{"formula": "zincblende boron phosphide", "case": "Au interstitial (Au(i)), using elemental reference phases for the atomic chemical potentials", "xc": "rev-vdW-DF2 with HSE06 band edges", "remark": "a lower state may be missing; not checked against measurements", "ΔH_f (E_F = E_VBM + E_g/2) [eV]": 8.70, "favoured charge state with the Fermi energy at the middle of the band gap [e]": 1}
{"formula": "the reaction CH3NC(CH3)(O)NCH2* → CH3NC(CH3)O* + CH2N* on Co(0001)", "xc": "RPBE//rev-vdW-DF2", "energy barrier for the surface reaction from the adsorbed initial state [eV]": 0.20}
{"formula": "oxygen vacancy (V_O) in the vicinity of the HfSiO4/Si(001) interface", "case": "0.4 Å into the amorphous HfSiO4 from interface 1, the upper (001) face of Si against HfSiO4, total charge 0, reaction: the O vacancy + H2 → 2 H on its cations", "xc": "HSE06 + transition-state theory with a kT/h prefactor", "remark": "one path at one site in one model; not checked against measurements", "log10(k_f/s⁻¹) with zero-point energy correction at 125 °C": 2.6, "log10(k_f/s⁻¹) with zero-point energy correction at 400 °C": 7.0, "log10 k_r (s⁻¹, ZPE-corrected, T = 125 °C)": 0.4, "log10 k_r (s⁻¹, ZPE-corrected, T = 400 °C)": 5.7}
{"formula": "hydroxylated α-cristobalite SiO2(101) (single silanols, 4.9 OH/nm²)", "case": "surface O atom (bonded to H and Si, and to V of the adsorbate; 0.2 Å below the adsorbate-free surface's top heavy atom) beside the adsorbed product of the step O-VOCl2* + H → O-VOCl* + HCl (earlier: VOCl3 binds at O-H and loses Cl as HCl), surface concentration Γ = 0.61 nm⁻²", "xc": "r²SCAN ΔSCF on r²SCAN+rVV10 geometries", "remark": "its lab check passed, but had no case like this; the product may have lower forms", "O 1s core-level binding energy (CLBE, from the surface's pre-adsorption vacuum level, aligned to one measured peak) [eV]": 539.94, "O 1s CLS relative to the substrate component [eV]": 1.96, "initial-state term of ΔE_B(O 1s) relative to the substrate line [eV]": 1.83, "core-hole screening contribution to the O 1s BE shift relative to the substrate signal [eV]": 0.13}
{"formula": "hydroxylated α-Al2O3(0001) with 15.3 bridging OH/nm²", "case": "reaction O-Al(OiPr)2* + H2O → O-Al(OH)(OiPr)* + iPrOH (co-reactant's ligand exchange; following O-H* + Al(OiPr)3 → O-Al(OiPr)2* + iPrOH; the grafted Al is bonded to one O and two OH of the surface), periodic surface cell, 1.37 nm²", "xc": "rev-vdW-DF2//r²SCAN+rVV10", "remark": "r2SCAN+rVV10 missed its lab check on barriers", "activation energy from the adsorbed state [eV]": 0.37, "relative energy of the transition state (zero = separated reactants) [eV]": -0.28, "E_b,rev referenced to the adsorbed products [eV]": 0.05, "maximum uphill energy along the full pathway through desorption, from any state to any later one [eV]": 0.77}
{"formula": "tantalum diboride", "sg": "P6/mmm", "case": "vacancy-mediated La diffusion, occupying the Ta lattice site, associated with a missing Ta atom", "xc": "r2SCAN", "net atomic charge of La from Bader analysis, lowest-energy state [e]": 1.13, "magnetic moment of the lanthanum atom in the minimum-energy configuration [μ_B]": 0, "defect-induced volume change upon relaxation, lowest-energy state [Å^3]": 8.9, "minimum La-B distance in the ground state [angstrom]": 2.53, "minimum La-Ta distance in the ground state [angstrom]": 3.13}
{"formula": "pristine monoclinic HfO2(001)", "case": "surface Hf atom (bonded to 5 O, and to Cl of the adsorbate; 0.6 Å below the adsorbate-free surface's top heavy atom) beside intact adsorbed HfCl4, surface concentration Γ = 0.95 nm⁻²", "xc": "r²SCAN ΔSCF on r²SCAN+rVV10 geometries", "remark": "its lab check passed, but had no case like this; the surface is metastable, as it has a lower form; partly dissociated, with a bond stretched by over 18%; a bond of the surface opens; less sure for a transition metal in a compound", "Hf 4f7/2 CLS relative to the substrate component [eV]": 0.21, "initial-state term of ΔE_B(Hf 4f7/2) relative to the substrate line [eV]": 0.11, "core-hole screening contribution to the Hf 4f7/2 BE shift relative to the substrate signal [eV]": 0.10}
{"formula": "gold", "sg": "Fm-3m", "case": "substitutional Bi on the Au site at the 1/2⟨110⟩ 60° dislocation, b = 1/2⟨110⟩, line direction ⟨110⟩, slip plane (111), defect spacing of 8.7 Å along the line", "xc": "PBEsol", "Bi nearest-neighbour distance at the dislocation core [angstrom]": 2.90, "Löwdin Q(Bi), core site [e]": -0.34, "core-centre distance of the minimum-energy site [angstrom]": 5.2, "excess Voronoi cell volume at its preferred segregation site in the solute-free core [%]": 4.1}
{"formula": "InAlP2", "sg": "P-4m2", "case": "C on In's site", "xc": "DD-RSH-CAM", "d_min(C–P), q = +1 [angstrom]": 1.99, "Δr(C) from the lattice site, q = +1 [angstrom]": 0.02, "d_min(C–P), q = 0 [angstrom]": 1.87, "Δr(C) from the lattice site, q = 0 [angstrom]": 0.61, "d_min(C–P), q = -1 [angstrom]": 1.83, "Δr(C) from the lattice site, q = -1 [angstrom]": 0.85}
{"formula": "amorphous In-Ga-Zn oxide (In:Ga:Zn = 2:1:3)", "case": "O atom (bonded to 2 In and 2 Zn; 2.60 Å from the defect) at interstitial H (charge +1; as a hydroxyl; nearest metals Zn at 2.4 Å, Zn at 2.4 Å, In at 2.5 Å, In at 2.6 Å and In at 2.7 Å)", "xc": "r2SCAN", "remark": "such values missed their lab check; a learned potential made the glass", "¹⁷O quadrupolar coupling constant C_Q [MHz]": -2.07, "asymmetry η_Q of the quadrupole coupling tensor": 0.60}
{"formula": "monoclinic zirconia", "case": "F–Si defect pair (F(i)–Si(Zr)), charge -1, C1 symmetry, local vibrational mode: the 2nd highest of 4, mainly a stretch of O-Si", "xc": "r2SCAN", "remark": "its lab check passed, but had no case like this", "harmonic wavenumber ν̃ [cm-1]": 1036, "harmonic frequency with the defect's ²⁸Si replaced by ³⁰Si [cm-1]": 1023, "harmonic LVM frequency with one ¹⁶O located 1.59 Å from the defect Si replaced by ¹⁸O [cm-1]": 1013}
{"formula": "gas-phase protolysis Ta((CH3)3CN)(N(CH3)2)3 + (CH3)3CNH2 → Ta((CH3)3CNH)((CH3)3CN)(N(CH3)2)2 + HN(CH3)2", "xc": "PW6B95-D3(BJ)//ωB97X-D3(BJ)", "remark": "the same calculation in ωB97M-V missed its lab check on activation energies", "activation enthalpy at 298 K relative to the separated reactants on the singlet surface [kJ/mol]": 13.6}
{"formula": "amorphous indium gallium oxide with an atomic In:Ga ratio of 1:1", "case": "O atom (bonded to 2 In and 2 Ga; 2.72 Å from the defect) at an O vacancy holding two H (charge +2; as one H on metal and a hydroxyl; the missing O was bonded to 3 Ga; nearest metals Ga at 1.9 Å, Ga at 2.0 Å, Ga at 2.4 Å, In at 3.3 Å and Ga at 3.3 Å)", "xc": "LAK on r²SCAN geometries", "remark": "such values missed their lab check; a learned potential made the glass", "¹⁷O quadrupolar coupling constant C_Q [MHz]": 3.61}
{"formula": "free-standing (100) slab of monoclinic (P21/c) Hf0.5Zr0.5O2 with 6 cation layers", "case": "alternately stacked Hf and Zr planes, 2 F replacing one O at a coverage of 1 substitution(s) per 27 Å² cell on each face", "xc": "r²SCAN+rVV10", "remark": "not checked against measurements", "effective CN in cation plane 1, numbered from the surface inward and averaged over both faces": 5.5, "effective CN in cation plane 2, numbered from the surface inward and averaged over both faces": 6.7, "effective CN in cation plane 3, numbered from the surface inward and averaged over both faces": 6.8}
{"formula": "an extra Zn atom in amorphous SiBCN with 8% H", "case": "charge +2, mean over cells' lowest sites", "xc": "r2SCAN", "remark": "this method missed its lab check; the glass is a bond-switching model; charge or spin leaves the guest in some cells; the guest binds to a flaw of the glass in some cells", "NN distance around Zn [angstrom]": 2.01}
{"formula": "α-gallium oxide", "case": "B on the Ga site (BGa), q = +4, B relaxed off-site, no electron–phonon scattering, defect density 1e20 cm⁻³", "xc": "HSE06 (partly with r²SCAN force constants) + T-matrix and Boltzmann transport", "remark": "the same calculation in r2SCAN missed its lab check on dopants that give free carriers; the defect's scattering is probably a little low; rough, as an atom is too loosely held to be harmonic", "average defect scattering rate of 1.5 THz phonons from the force-constant difference alone [ns⁻¹]": 200, "average defect scattering rate of 2 THz phonons from the force-constant difference alone [ns⁻¹]": 220, "average defect scattering rate of 3 THz phonons from the force-constant difference alone [ns⁻¹]": 210, "average defect scattering rate of 4 THz phonons from the force-constant difference alone [ns⁻¹]": 170, "average defect scattering rate of 6 THz phonons from the force-constant difference alone [ns⁻¹]": 180, "average defect scattering rate of 8 THz phonons from the force-constant difference alone [ns⁻¹]": 210}